LAK on r²SCAN geometries predicts that an O atom (bonded to 2 In and 2 Zn; 3.07 Å from the defect) at an O vacancy holding one H (charge -1; as H on metal; the missing O was bonded to 1 In and 3 Zn; nearest metals Zn at 1.8 Å, Zn at 2.0 Å, Zn at 2.2 Å, In at 2.7 Å and Zn at 3.0 Å) in amorphous In-Zn-O with In:Zn = 1:5 (remark: such values missed their lab check; a learned potential made the glass; it may ionize in a larger cell; metals trap two of the electrons, and in HSE06 such forms are almost never as stable as charge +1; includes a lasting rearrangement of the glass) has a ¹⁷O NMR quadrupolar coupling parameter C_Q of 2.00 MHz.

ωB97M-V//ωB97X-D3(BJ) predicts that the gas-phase reaction of Mo(C₆H₆)(CO)₂ with Si₂H₆ giving the oxidative-addition product Mo(C₆H₆)(SiH₃)₂(CO)₂ (remark: this method missed its lab check on transition metals' reaction enthalpies; the path may end in a higher isomer of the product) has a reaction enthalpy ΔHr (298 K) of -178.7 kJ/mol, a molar Gibbs energy change on reaction at 100 °C and a pressure of 1 bar of -113.0 kJ/mol, a molar Gibbs energy change on reaction at 200 °C and a pressure of 1 bar of -95.1 kJ/mol, a molar Gibbs energy change on reaction at 300 °C and a pressure of 1 bar of -77.3 kJ/mol and a molar Gibbs energy change on reaction at 400 °C and a pressure of 1 bar of -59.6 kJ/mol.

DD-PBE0 on HSE06 geometries predicts that a La_Zr-Va_O pair in monoclinic zirconium oxide (charge +2, spin 1/2, on the O site with 3 Zr at a mean 2.09 Å, about C1 symmetry, nucleus: Zr with 7 O at 2.04 to 2.62 Å, 2.62 Å from the atom with the most spin) (remark: the isotropic part is numerically unsure by about 3 MHz; the isotropic part lacks core polarization) has a ⁹¹Zr isotropic hyperfine coupling constant of 2.35 MHz.

HSE06 gives a Sc_Hf-Y_Hf pair in monoclinic hafnium dioxide (P2₁/c) (charge -1, spin 1/2, about C1 symmetry, nucleus: O with 1 Sc at 2.15 Å and 2 Hf at 2.17 to 2.22 Å, with the most spin) (remark: this charge is never the stable one) an isotropic hyperfine parameter a for ¹⁷O of -44.5 MHz, a uniaxial hyperfine constant b of the oxygen-17 nucleus (A∥ = a + 2b) of -120 MHz, a ¹⁷O quadrupolar coupling constant CQ of -14.2 MHz, an electric field gradient asymmetry parameter of 0.10, a N↑ − N↓ in the atom's Voronoi cell of 0.812 electrons and an atomic s spin population ρs (PAW sphere) of 0.011 electrons.

HSE06 at r²SCAN's lattice gives a Be_In-Se_P pair in zinc-blende indium monophosphide (defect charge 0, point group C3v) a mean Be–P distance over 3 neighbors of the defect Be atom in a 64-site cell with one k-point of 2.233 angstrom.

PBE0-D3(BJ) on r²SCAN+rVV10 geometries predicts that one Ar atom in amorphous Zr2Al2O7 (at one cell's bottleneck, in a ring of 4 Al, 1 Zr and 5 O atoms, centred 1.76 Å from the nearest atom of the undisturbed glass, closest contact Ar to O 2.34 Å) (remark: not checked against measurements; a learned potential made the glass; bonds of the glass change; a lower path may be missing) has a permeation barrier (highest point on the lowest-barrier path through the glass, relative to the free gas) of 5.40 eV and a migration barrier from the lowest-energy site to the highest saddle point on the most favorable path through the glass of 4.14 eV.

optB88-vdW//rev-vdW-DF2 predicts that Hf(NH)Cl₃* dissociation to Hf(NH)Cl₂* + Cl* on the HfN(100) surface exposing both Hf and N (remark: the same calculation in rev-vdW-DF2 missed its lab check) has an activation energy from the adsorbed reactant of 0.88 eV.

RPBE on r²SCAN geometries gives a vacancy of Ta in amorphous Ni50Ta50 (mean over sites) (remark: not checked against measurements; a learned potential made the glass; only 2 sites gave a value; sites were chosen for an easy hop of the host's atom) an energy barrier for a neighboring Ta atom to hop into the vacancy of 0.21 eV.

ωB97X-D3(BJ) gives the gas-phase Nb(C₂H₅)F₄ + Zn(C₂H₅)₂ ligand-exchange product complex before dissociation into Nb(C₂H₅)₂F₃ and Zn(C₂H₅)F (singlet state) a relative entropy at 298 K and 1 bar (vs. separated reactants) of -200.2 J/(mol K), a length of the shorter additional bond between the reactants (F-Zn) of 2.16 angstrom, a Mayer bond order of the shorter additional F-Zn bond between the two reactants of 0.21, a length of the longer additional bond between the reactants (F-Zn) of 2.21 angstrom, a MBO(F–Zn) for the longer additional inter-reactant bond of 0.18 and a Hirshfeld charge of the first reactant fragment of -0.17 e.

r²SCAN+rVV10 predicts that a C atom (in C2H6N; bonded to 3 H and N; one of 2 alike) of reacted SiMe3(NMe2) (split into C3H9Si (on O) and C3H9N (with CH3 from the slab, with no bond to the surface)) on α-cristobalite SiO₂(101) surface with 4.9 OCH₃ groups per nm² (adsorbed at an areal density of 0.61/nm²) (remark: other products may be lower) has a shortest C–H bond length of 1.09 angstrom, a length of the longest carbon–hydrogen bond of 1.11 angstrom, a C-N bond distance of 1.45 angstrom and a height above the topmost non-hydrogen atom of the adsorbate-free surface of 1.3 angstrom.

a mean-field microkinetic model on rev-vdW-DF2 (worse than guessing on published processes) predicts that thermal ALD of NiSi on the Ni/Si-terminated NiSi(010) surface (axes b < a < c), with the Ni amidinate Ni(Me-amd)2 as the first and SiH₄ as the second reactant (doses: 10 Pa for 2 s then 100 Pa for 10 s, with 5 s purges, Me-amd: N,N'-dimethylacetamidinate) (remark: this model missed its lab check; growth from the precursor alone may be false; the precursor already loosens a ligand as it lands; the model has no sink for the precursor's carbon, so any that stays limits growth; saturation is unsure, as dense layers rebuild the surface; by-products leave only because the model's crowding weakens their binding; unlimited, CVD-like growth from an endless supply of gas, off the film's composition, with solid C favoured) has a net GPC (Ni, 300 °C) of 180 atoms/nm², a net GPC (Si, 300 °C) of 350 atoms/nm², a net GPC (Ni, 400 °C) of 7900 atoms/nm² and a net GPC (Si, 400 °C) of 16000 atoms/nm².

rev-vdW-DF2 predicts that the splitting of surface-bound NbF₅ into adsorbed NbF₄ and one fluorine adatom on the silicon-terminated (101̄2) face of NbSi₂ precovered with 7.8 chlorine atoms per square nanometer (A = 1.53 nm²) (remark: this method missed its lab check on clean surfaces' barriers; the surface itself rearranges; the layer rearranges into a lower form than its reference; the layer has a lower arrangement that the search missed; counts from the reactant's rearranged layer) has an activation energy from the adsorbed reactant of 0.48 eV.